When Zn–S bond oxidation in Zn(OH)(H2O)2-SH (ZnS cluster model) by aqueous Br2 (1 M etchant, +3 explicit H2O, multi-step oxidation) is calculated with ωB97M-V/C-PCM//B3LYP-D4 (remark: this method missed its lab check; in ωB97M-V/SMD it lies below a neighboring minimum, so is no barrier from that side; includes the metal's uptake of water; the metal may hold too few waters), the Gibbs free energy of TS2 (Br–Br cleavage with 2 H transfers) relative to the separated reactants at 25 °C is -36.6 kJ/mol. We ran rev-vdW-DF2 on NH3(ads) → NH2(ads) + H(ads) on Ru(0001) with 1.3 nm⁻² of preadsorbed hexafluoroacetylacetonate (1.59 nm² cell, hfac: hexafluoroacetylacetonate) (remark: not checked against measurements) and found that its reaction energy with each species adsorbed separately is 0.24 eV. We ran PBE0-D4//rev-vdW-DF2 on solid Sc(C12H24N3)3 (C12H24N3 has SMILES CC(C)N=C([N-]C(C)C)N1CCCCC1) (molecular solid in P-1, primitive cell of 2 formula units, assumed to pack like the corresponding cerium compound) (remark: the same calculation in rev-vdW-DF2 missed its lab check on differences between like compounds) and found that its electronic sublimation energy (no vibrational corrections) is 141.4 kJ/mol, its Δ_subH at 298 K (approximated by static Δ_subE − 2RT) is 136.4 kJ/mol and its D4 dispersion correction to the static sublimation energy is 179.9 kJ/mol. When the vapor-phase conversion of RhH(CO)3 into RhH2(CH3O)(CO)3 via CH3OH oxidative addition is calculated with PBE0-D3(BJ)//ωB97X-D3(BJ) (remark: the same calculation in ωB97M-V missed its lab check on transition metals' reaction enthalpies), the Δ_rH(298 K) is 82.5 kJ/mol. When tin-doped Ga2O3 in the α (R-3c) phase (Sn on 6.25% of Ga sites, 2.6×10²¹ Sn atoms per cm³) (periodic array of neutral dopants, at the undoped r2SCAN lattice, site symmetry 3) is calculated with r2SCAN (remark: not checked against measurements), the avg. NN bond length at the Sn atom is 2.075 Å, the distance from Sn to its closest neighboring atom is 2.019 Å, the longest bond distance from Sn to its first coordination shell is 2.131 Å, the displacement of the Sn atom from its ideal lattice site is 0.03 Å and the average nearest-neighbor distance of the replaced atom in the undoped crystal is 1.999 Å. We ran r2SCAN on P at the fcc Cu Σ13 (431)[-111] symmetric tilt boundary (on the most open Cu site of the GB, 1 solute/0.98 nm²) (remark: this method missed its lab check) and found that its segregation energy relative to a substitutional site in bulk Cu (negative = favorable segregation) is -0.18 eV. When (211) cleavage of NaCl (#225) (cleaved between atomic layers 1.14 Å apart, each surface terminated by both Na and Cl) is calculated with PBEsol on rescaled r²SCAN geometries (remark: not checked against measurements; may depend on the slab's thickness), the Griffith work of fracture after relaxation in a 1×1 in-plane cell (both fracture surfaces together) is 0.935 J/m². When the Al–Lu complex (Al_Hf–Lu_Hf) in m-HfO2 (charge -1, spin 1/2, about C1 symmetry, nucleus: Al with 6 O at 1.85 to 2.16 Å, part of the defect, 1.89 Å from the atom with the most spin) is calculated with r²SCAN on HSE06 geometries (remark: this charge is never the stable one), the quadrupole coupling constant C_Q(²⁷Al) is -3.32 MHz and the site spin magnetisation (Voronoi-cell integration) is -0.005 electrons. When one impact of a neutral 25 eV Kr atom on GaN(0001) covered with ¾ Cl per top-layer Ga (normal-incidence trajectory, lateral offset 1.42 Å from Cl (1.8 Å above top) and 0.16 Å from Ga (0.1 Å below top), T = 0 K) is calculated with r2SCAN (remark: not checked against measurements; one trajectory, not a mean; too near zero to tell its sign), the net impact-induced energy change after slab relaxation, counting departed species at rest and taking the unimpacted slab plus free projectile as zero is 0.01 eV. When the Zr–vacancy complex (Zr_Si–V_Si) in low quartz (SiO2) (spin magnetic moments of 1 and 0 μB in charge states -1 and -2, respectively) is calculated with r2SCAN (remark: the same atoms are lower as another defect; it has rearranged away from the named sites), the configuration-coordinate difference ΔQ between the q = -1 and q = -2 equilibrium geometries is 3.26 amu^½ Å and the largest atomic displacement between the -1 and -2 charge states is 0.28 Å. We ran HSE06 on r²SCAN geometries on As_Al at the Al core of the 30° Shockley partial dislocation in AlAs (#216) (Burgers vector 1/6⟨112⟩, line along ⟨110⟩, glide plane (111), core structure: glide set, with its core atoms paired along the line, one defect per 16.1 Å of line) (remark: the same calculation in r2SCAN missed its lab check in Si; includes the potential of a charged line, which depends on the cell) and found that its binding energy to the dislocation (positive = attractive) for a mid-gap Fermi level, charge state +2 at the core and +1 in the bulk is 1.82 eV, its defect–dislocation interaction energy at defect charge q = +2, with attraction counted as positive is 2.17 eV and its defect–dislocation interaction energy at defect charge q = +1, with attraction counted as positive is 1.70 eV. When HF* → F* + H* bond scission on Al-terminated Al3Ti (110) pre-covered with 15.0 F nm⁻² (cell cross-section 1.4 nm^2) is calculated with RPBE//rev-vdW-DF2 (remark: the layer has a lower arrangement that the search missed; the barrier may be too high, as the path starts above the reactants' lowest state; the surface itself rearranges; counts from the reactant's rearranged layer; the top may be too high, as its layer is in a higher form than the reactant's; may include a further rebuilding of the surface; a lower path, on which other bonds change too, may exist; the saddle is mainly another motion than the bond's breaking), the TS energy vs. gas-phase reactant is 2.00 eV and the change in transition-state energy from the clean surface, with both energies relative to the gas is 1.84 eV.